Sn-substituted rutile TiO2 (6 Sn_Ti per 8-f.u. cell), space group Cm, single quasi-random configuration, relaxed stress-free cell by r²SCAN+rVV10 (remark: not checked against measurements) -> effective coordination number (ECN) of tin 6, largest tin shift from the ideal position 0.05 Å, largest oxygen shift from the ideal position 0.09 Å
single Ir atom adsorbed on Rh(111) at a biaxial strain of −1.5% by DFT-PBEsol (remark: functionals disagree on its spin) -> adatom–Rh bond length (shortest) at the lowest-barrier diffusion transition state 2.37 Å, adatom height at the transition state of the easiest hop, relative to the clean surface's outermost atom 1.90 Å, q_Bader at the saddle point of the easiest hop -0.12 e, unsigned Hirshfeld spin moment of the adatom in the transition state for the easiest hop 0.00 Bohr magnetons
As + Cs system (two neutral atoms in free space), lowest electronic state found, head-on collision, vs. center-of-mass energy by scalar-relativistic PBE0 (remark: not checked against measurements) -> turning-point distance for a collision energy of 1000 eV 0.675 Å, turning-point distance for a collision energy of 3000 eV 0.4748 Å
OH-covered amorphous HfO2 (6.7 nm⁻²) at a HCl coverage of 0.8 nm⁻², 1.20 nm² slab cell by rev-vdW-DF2//r²SCAN+rVV10 (remark: a rebuilt layer, which a real surface needn't reach; one patch of a glass that a learned potential made) -> vacuum level shift relative to the unmodified surface, referenced to the electrostatic potential deep in the slab 0.30 eV
gaseous Si(OH)4, name: tetrahydroxysilane by binary-encounter-Bethe (BEB) theory on Hartree-Fock orbitals with an ωB97M-V threshold (remark: not checked against measurements; its ionization threshold is unsure) -> σ_ion (total, electron impact, 12 eV) 0.0196 Å², σ_ion (total, electron impact, 15 eV) 0.401 Å², σ_ion (total, electron impact, 20 eV) 1.92 Å², σ_ion (total, electron impact, 30 eV) 4.90 Å², σ_ion (total, electron impact, 50 eV) 7.87 Å², σ_ion (total, electron impact, 70 eV) 8.95 Å²
SiH4 adsorbed on Ni/Si-terminated NiSi(111) by detailed balance with unit sticking on rev-vdW-DF2 (remark: this method missed its lab check on binding energies) -> log10 k_des (s⁻¹) at 200 °C 11.3, log10 k_des (s⁻¹) at 300 °C 11.6, log10 k_des (s⁻¹) at 400 °C 11.8
the reaction MoO(OH)Cl* → MoO(OH)* + Cl* on Mo/N-terminated β-Mo2N(001) by harmonic transition-state theory on r²SCAN+rVV10//rev-vdW-DF2 (remark: the same calculation in rev-vdW-DF2 missed its lab check on barriers) -> log₁₀ of the forward rate constant k_f (s⁻¹) at 200 °C 10.2, log₁₀ of the forward rate constant k_f (s⁻¹) at 300 °C 10.6, log₁₀ of the forward rate constant k_f (s⁻¹) at 400 °C 10.9, log10 of the reverse rate constant in s⁻¹ at 300 °C, per site at unit coverages 8.5
ZnO (hexagonal, P63mc) with 2.78% Ga occupancy on the Zn site (1.2×10²¹ cm⁻³), regularly spaced neutral dopants, constrained to the pristine r2SCAN cell by DFT-r2SCAN (remark: the same calculation in HSE06 missed its lab check) -> SOC-induced change in the optical effective mass (undoped host, rigid-band approximation, same electron concentration) 0.0 %
Nb2PdS6 (C2/m), r2SCAN structure, axes b < c < a by r²SCAN+SOC + Boltzmann transport with a constant mean free path (remark: the same calculation in r2SCAN missed its lab check; without dispersion, so weakly bound layers or chains may lie too far apart; it has a gap, or nearly one, in some functional, so may be no metal; the mean Hall coefficient's sign depends on the scattering that is assumed; so anisotropic that a polycrystal's value can lie far from the mean; numerically unsure, as it hardly conducts in one direction) -> direction-averaged ordinary low-field Hall coefficient R_H at 295 K (negative for electrons) -22.1 ×10⁻¹⁰ m³/C
amorphous indium zinc oxide with an atomic In:Zn ratio of 1:1, O atom (bonded to 2 In and 2 Zn; 2.80 Å from the defect) at an O vacancy (charge 0; the missing O was bonded to 1 In and 3 Zn; nearest metals Zn at 1.4 Å, Zn at 1.8 Å, Zn at 1.9 Å, In at 2.3 Å and Zn at 3.0 Å) by DFT-r2SCAN (remark: not checked against measurements; a learned potential made the glass; with the core hole its sign may differ) -> initial-state chemical shift of the O 1s binding energy from its mean in the defect-free film 0.10 eV, O 1s binding energy shift in the initial-state approximation, relative to the same atom without the defect 0.20 eV
amorphous indium gallium zinc oxide with an atomic ratio of In:Ga:Zn = 3:1:2, O atom (bonded to 1 In, 1 Ga and 1 Zn at 1.87 to 2.13 Å), no defects, quench #5 by r²SCAN with semicore states (remark: such values missed their lab check; a learned potential made the glass) -> ¹⁷O quadrupolar coupling constant C_Q 3.49 MHz
CH3 adsorbed on Mo(110) precovered with 10.7 F per nm², 1.12 nm² cell by RPBE//rev-vdW-DF2 (remark: the same calculation in rev-vdW-DF2 missed its lab check on clean surfaces; the layer has a lower arrangement that the search missed) -> adsorption energy ΔE_ads (exothermic negative) -1.63 eV, ΔE_ads relative to the clean surface (positive = weaker adsorption) 0.41 eV
initially bare α-Al2O3(0001), after replacing 10.2 O per nm² by 2 F each, removal of one surface atom as AlF3(g), 1.37 nm² cell by r²SCAN+rVV10 (remark: not checked against measurements; a rebuilt layer, which a real surface needn't reach; an upper bound) -> E_removal (easiest site found, any ligands from the surface) 2.96 eV
InGaZnO4 (R3m) with W on 11.1% of the Ga sites (1.4×10²¹ cm⁻³), crystal with Ga and Zn in separate layers, periodic array of neutral dopants, at the undoped r2SCAN lattice, site symmetry m, no spin-orbit coupling by TASK on r²SCAN geometries (remark: the same calculation in HSE06 missed its lab check; another form is close in energy, and other methods may prefer it) -> calculated band-gap change ΔE_g for jellium electron doping of the pure host to the same carrier concentration -0.034 eV, absorption-edge upshift ΔE (undoped host + jellium, same electron concentration n) 1.244 eV, optical effective mass of the undoped host with the same number of electrons added in a jellium background 0.473 mₑ, bare plasma frequency ω_p of the dopant-free host with equally many electrons in jellium 1.99 eV
amorphous Ga-Zn oxide (Ga:Zn = 5:1), O atom (bonded to 3 Ga and 1 Zn; to 2 Ga and 2 Zn without the defect; 2.46 Å from the defect) at interstitial H (charge -1; as H on metal; nearest metals Ga at 1.6 Å, Ga at 2.4 Å, Ga at 2.9 Å, Ga at 3.0 Å and Zn at 3.1 Å) by HSE06 on r²SCAN geometries (remark: such values missed their lab check; a learned potential made the glass; usually not the lowest form at this charge) -> ¹⁷O quadrupolar coupling constant C_Q -4.27 MHz
diamond cubic Si, substitutional hydrogen (HSi), q = +1, H relaxed off-site to a vacancy–interstitial-like geometry, no electron–phonon scattering, defect density 1e20 cm⁻³ by PBEsol (partly with r²SCAN force constants) + T-matrix and Boltzmann transport (remark: the same calculation in r2SCAN missed its lab check on dopants that give free carriers; from a small supercell, whose images affect the defect strongly; rough, as an atom is too loosely held to be harmonic; sensitive to a small gap between the defect's levels) -> lattice thermal conductivity at 300 K with defect scattering from the mass difference only 110 W m-1 K-1, lattice thermal conductivity at 300 K with defect scattering from force-constant changes only 30.5 W m-1 K-1
model 3 of the SiO2/Si(001) interface, Si atom (bonded to 4 O at 1.61 to 1.62 Å; 5.8 Å into the amorphous SiO2 from the interface) in a stack by HSE06 ΔSCF (remark: atoms' shifts narrowly missed their lab check; one small model of the interface; the frozen core made Si's shifts 12% too large in test molecules; includes this model's interface dipole) -> silicon 2p binding energy minus its average over the interior of the Si layer 4.15 eV
CH2-bridged OSG (SiCOH) with CH2 at 25% of the bridging sites (modeled as Si32C16O48H32), one NO molecule, lowest-energy interstitial site of one cell, centre 2.59 Å from the nearest pristine host atom, shortest contact with the host O···H 2.57 Å by rev-vdW-DF2 on r²SCAN+rVV10 geometries (remark: not checked against measurements; the glass is a bond-switching model; the search can miss sites where the gas takes an electron or reacts; a lower site may be missing) -> E_sol (vs. free gas, < 0 if bound) -0.29 eV
CH2CHCHC adsorbed on the W (110) facet by r²SCAN+rVV10//rev-vdW-DF2 (remark: the same calculation in rev-vdW-DF2 missed its lab check) -> formation energy (reference species: CH4(g), H2(g)) 2.41 eV
Li2ZnSi (P63/mmc), crystal structure from r2SCAN by LAK + Boltzmann transport with a constant relaxation time (remark: the same calculation in r2SCAN missed its lab check on Hall coefficients for a constant mean free path; so anisotropic that a polycrystal's value can lie far from the mean) -> ordinary R_H at 295 K (H ∥ a, low-field limit, negative if electron-like) -30.4 ×10⁻¹⁰ m³/C, ordinary Hall resistivity per unit field ρ_H/B at 295 K for weak B along c (negative for electron-like conduction) 13.6 ×10⁻¹⁰ m³/C, direction-averaged ordinary low-field Hall coefficient R_H at 295 K (negative for electrons) -15.7 ×10⁻¹⁰ m³/C
third transition state in the aqueous cleavage of the Si-O bond of Si(OH)3-OZr(OH)3 (a cluster model of a silicate of Zr) by acid hydrolysis with H3O⁺, 3 further explicit waters, etchant at 1 mol/L, associative path; at this point: Si-O breaks by B3LYP-D4/C-PCM -> d(Si–O) for the bond to the leaving group 2.252 Å, imaginary frequency (absolute value) 167 1/cm
a 4-layer stack of GaSe in AbbA BccB CaaC AbbA stacking, sites lettered from the bottom, anions in capitals by DFT (LDA) (remark: not checked against measurements; the LDA lacks long-range dispersion) -> interlayer E_bind (per interface) 8.88 meV Å⁻²
CsCl-type NiAl(110) / L12 Al3Sc(111) junction, bottom-to-top order, 10:4 surface-cell match, maximum strain 0.6%, 6° twist between close-packed rows of successive crystals by DFT-r2SCAN (remark: this method missed its lab check; an idealized interface) -> W_ad (Al3Sc on NiAl) 2.40 J m⁻²
hydrogenated amorphous carbon (a-C:H, 36 at.% H, C96H54 cell), one Ar atom, bottleneck of one simulation box, all-C ring of size 27, nearest atom of the unperturbed glass 1.47 Å from the center, minimum guest–host separation r(Ar···H) = 2.23 Å by rev-vdW-DF2 on r²SCAN+rVV10 geometries (remark: not checked against measurements; the glass is a bond-switching model) -> activation energy of permeability (peak of the lowest-barrier path across the glass, gas-phase reference) 2.11 eV, energy barrier for diffusion along the easiest path through the glass (highest point minus lowest-energy site) 1.76 eV
Gd-doped wurtzite AlN with Gd on 41.7% of cation sites, zero stress, one Al28Gd20N48 special quasirandom structure (SQS) by DFT-r2SCAN -> c-axis longitudinal speed of sound under open-circuit conditions 6.35 km/s
InGaZnO4 (P2/m), interstitial O next to interstitial O, with its cations ordered, in its lowest form at each charge by DFT-r2SCAN (remark: the pair may not be bound; not checked against measurements) -> (-2/0) level relative to the valence band maximum 1.43 eV, d(E_T − E_V)/dp, 0/-2 level -13 meV/GPa, linear pressure coefficient of E_CBM − ε(0/-2) 33 meV/GPa
SiCl2 adsorbed on the Ni (111) facet by detailed balance with unit sticking on RPBE//rev-vdW-DF2 (remark: the same calculation in rev-vdW-DF2 missed its lab check on binding energies) -> log10 k_des (s⁻¹) at 200 °C -3.8, log10 k_des (s⁻¹) at 300 °C -0.3, log10 k_des (s⁻¹) at 400 °C 2.1
gas-phase ion-pair formation e⁻ + SnH2Me → SnH2⁺ (as loosely held pieces) + CH3⁻ + e⁻ by CCSD(T)//ωB97X-D3(BJ) (remark: not checked against measurements) -> thermochemical threshold E_th(0 K) 9.39 eV
amorphous indium gallium zinc oxide with an atomic ratio of In:Ga:Zn = 1:2:1, Zn atom (with a share of the trapped electrons; neighbours O at 1.94, 1.96 and 2.12 Å; nearest metal In at 2.57 Å; 2.65 Å from the defect) at interstitial H (charge -1; as a hydroxyl; nearest metals Ga at 2.5 Å, Ga at 2.6 Å, Zn at 2.6 Å, In at 2.8 Å and Ga at 2.8 Å) by LAK ΔSCF on r²SCAN geometries (remark: not checked against measurements; a learned potential made the glass; it may ionize in a larger cell; metals trap two of the electrons, and in HSE06 such forms are almost never as stable as charge +1; without the cell's charged background, about 0.2 eV higher per unit of positive charge) -> Zn 2p core-level shift (CLS) from the mean Zn binding energy in the pristine film -0.66 eV
amorphous SiO2 with 4.1 OH per nm², reaction O-[C2H6ClSi]* + MoO2Cl2 → O-MoOCl2(O[C2H6ClSi])* at a full inhibitor layer of dichlorodimethylsilane (bound by SiMe2Cl2 + H* → SiC2H6Cl* + HCl; 2.8 per nm²), less one molecule per cell,, 1.45 nm² cell, gas at 10 Pa by transition-state theory on HSE06-D3(BJ)//r²SCAN+rVV10 (remark: not checked against measurements; an unconfirmed saddle; one patch of a glass that a learned potential made; the slab has a lower form; with estimated vibrations) -> decadic logarithm of the rate coefficient in s⁻¹ for reaction out of the adsorbed state at 400 °C -3.0
amorphous indium gallium zinc oxide with an atomic ratio of In:Ga:Zn = 4:2:3, Ga atom (neighbours O at 1.82, 1.85 and 1.87 Å; nearest metal In at 3.10 Å; 1.72 Å from the defect) with the most spin in its sphere at an O vacancy (charge +1; the missing O was bonded to 1 In, 1 Ga and 1 Zn; nearest metals Ga at 1.7 Å, In at 2.3 Å, Zn at 2.4 Å, In at 2.9 Å and Zn at 3.2 Å) by DFT-r2SCAN (remark: not checked against measurements; a learned potential made the glass; it may ionize in a larger cell; this method's Ga and In couplings were 30 to 70% too small in two measured radicals; the isotropic part lacks core polarization; this form is never the stable one in HSE06) -> isotropic hyperfine parameter for ⁶⁹Ga 1706 MHz, smallest-magnitude principal component of the ⁶⁹Ga HFC tensor 1644 MHz, principal value of A(⁶⁹Ga) with the second-largest magnitude 1647 MHz, largest-magnitude principal component of the gallium-69 hyperfine interaction 1826 MHz
diamond (C), substitutional selenium (SeC), minimum-energy configuration at every charge state by DFT-HSE06 (remark: it may have changed its form) -> defect level E(+2/+1) − E_v in the most stable orientation, uniaxially stressed along [110] to +1% strain 2.670 eV